crystal & space group & system & theory & result \\
\hline
MgZn3O4 & P3m1 & -3% biaxial strain in the (0001) plane & PET-MAD-S 1.6 (machine-learned potential) & energy relative to the unstrained structure 15.32 meV per atom; half-trace of the in-plane stress tensor (compression negative) -7.079 GPa \\
α-Ti & P63/mmc & +0.5% biaxial strain in the (0001) plane & GFN1-xTB (tight binding) & energy relative to the unstrained structure 1.180 meV per atom; half-trace of the in-plane stress tensor (compression negative) 1.288 GPa \\
TaWMoN3 & #146 & ε_biax = -0.75% in the (0001) plane & PET-MAD-S 1.6 (machine-learned potential) & energy relative to the unstrained structure 2.031 meV per atom; half-trace of the in-plane stress tensor (compression negative) -4.194 GPa \\
cesium scandium double molybdate & #164 & uniaxial strain ∥ [1-100]: +1%, transverse dimensions constant & DFT (PBE) & energy relative to the unstrained structure 0.479 meV per atom; stress along the uniaxial loading direction (positive for tension) 0.758 GPa \\
BiSbSe3 & - & two-dimensional structure, both in-plane lattice constants changed by +1.2% & DFT (LDA) & energy relative to the unstrained structure 2.362 meV per atom; average in-plane stress (tensile positive) 1.070 N/m \\
CoNiSi4 & #166 & [0001] axis strained uniaxially by +3% & PET-OMat-S (machine-learned potential) & energy relative to the unstrained structure 5.219 meV per atom; stress along the uniaxial loading direction (positive for tension) 4.059 GPa \\
HfSnPtSe6 & #156 & uniaxial strain ∥ [1-100]: +2%, transverse dimensions constant & DFT (LDA) & energy relative to the unstrained structure 3.609 meV per atom; stress along the uniaxial loading direction (positive for tension) 2.518 GPa \\
BiSb3Se4Te2 & Pm & -3% biaxial strain in the (001) plane & MACE-MPA-0+D3(BJ) (machine-learned potential) & energy relative to the unstrained structure 10.19 meV per atom; half-trace of the in-plane stress tensor (compression negative) -1.936 GPa \\
Ge2SiC & #115 & ε_biax = -1% in the (100) plane & PET-MAD-S 1.6 (machine-learned potential) & energy relative to the unstrained structure 2.458 meV per atom; half-trace of the in-plane stress tensor (compression negative) -2.437 GPa \\
SnBiSbTe4 & - & two-dimensional structure, both in-plane lattice constants changed by +3% & DFT (r2SCAN) & energy relative to the unstrained structure 13.06 meV per atom; average in-plane stress (tensile positive) 2.780 N/m \\
BiSbTe & #156 & [1-100] axis strained uniaxially by +3% & PET-MAD-S 1.6 (machine-learned potential) & energy relative to the unstrained structure 2.561 meV per atom; stress along the uniaxial loading direction (positive for tension) 0.888 GPa \\
Be5ZnO6 & #8 & ε_biax = +1% in the (001) plane & DFT (PBE) & energy relative to the unstrained structure 1.818 meV per atom; half-trace of the in-plane stress tensor (compression negative) 3.983 GPa \\